Calculated properties

1. CdI2-type HfSe2: r²SCAN+D4 shear elastic modulus 22 GPa, modulus of elasticity 53 GPa